Q: What does PBEsol give for ZnCdMg₂S₄ in Cm?
A: The electron effective mass is 0.19 m0.

Q: What does LDA give for ScCaSe₂(10-10) surface in R-3m (6.8 Å film) (remark: doubtful: it includes the strain energy of another functional's geometry)?
A: The surface energy σ is 1.26 J/m².

Q: What does r2SCAN give for HgCu₂GeSTe₃(010) surface in Cm (12.7 Å film)?
A: The ionisation energy is 5.21 eV.

Q: What does r2SCAN give for vanadium replacing nickel in Cu3Au-type Ni₃Pt (1 in 24) (remark: doubtful)?
A: The density of states within about 0.4 eV of the Fermi energy is 1.122 states/eV per atom, the spin polarization near the Fermi level is -67.16 % and the maximum local spin moment is 0.970 μ_B.

Q: What does PBEsol give for a Pb(Mg) center (site 3 of 3) in Hf₃Mg₅ in P4/mmm (1 in 20) (remark: doubtful)?
A: The substitutional energy is -0.28 eV.

Q: What does r2SCAN give for IrZr₂P(010) surface in P2₁/m (5.7 Å film)?
A: The mean nearest-neighbour distance is 2.550 Å, the distance between the top and bottom atomic planes of the slab is 3.857 Å and the closest atom–atom distance is 2.471 Å.

Q: What does r2SCAN give for SnGeSi₁₄C₄ in Pm?
A: The density ρ is 3.123 g/cm3, the mean nearest-neighbour distance is 2.144 Å, the unit-cell edge length a is 6.251 Å, the cell length b is 3.607 Å, the cell length c is 15.06 Å and the conventional unit-cell parameter β is 97.97 °.

Q: What does GAM give for Ni₄Sc₈Zn₃Li in I4/mmm?
A: The density of states within about 0.4 eV of the Fermi energy is 0.853 states/eV per atom and the mixing energy relative to LiSc₂Ni and ZnSc₂Ni in the P4/mmm structure is -0.777 meV atom⁻¹.

Q: What does r2SCAN give for vanadium replacing osmium in OsRb₂F₂Br₄ in C2/m (1 in 4)?
A: The net spin magnetization integrated over the cell is 7 μ_B and the maximum local spin moment is 1.146 μ_B.

Q: What does r2SCAN give for an Al(Ru)⁰ center in Al₄PtCo₂Ru in Cmmm (32-atom cell, from the pure elements)?
A: The defect formation enthalpy ΔH_f is 1.36 eV.

Task: estimate the r2SCAN result for a (11-20) film of YHf2N3 (about 10 Å thick (on the ordered crystal's own axes), with La for the outermost Y).
Answer: vacuum work function 2.70 eV

Q: What does r2SCAN give for GeSiCSn(010) surface in Pmm2 (13.2 Å film)?
A: The mean nearest-neighbour distance is 2.199 Å, the distance between the top and bottom atomic planes of the slab is 12.52 Å and the closest atom–atom distance is 1.932 Å.

Q: What does HISS give for the (100) surface of MgCu2GeSe4 in I-42m (5.7 Å film)?
A: The CBM depth below vacuum is 3.26 eV.

Q: What does r2SCAN+SOC give for Al₃CuY₂(010) surface in Cm (4.4 Å film)?
A: The surface energy σ is 1.40 J/m².

Q: What does DSH give for MgAl2O4 in Cmcm?
A: The theoretical largest eigenvalue gap in the neighborhood of the Fermi level is 9.021 eV and the theoretical energy separation between the highest filled and lowest empty states is 9.021 eV.

Q: What does PBEsol give for Al₄RhCoIr in Amm2?
A: The longitudinal wave velocity of the polycrystalline aggregate is 6.120 km s⁻¹, the v_t (polycrystal) is 3.339 km s⁻¹ and the Debye characteristic temperature from elastic data is 459.6 K.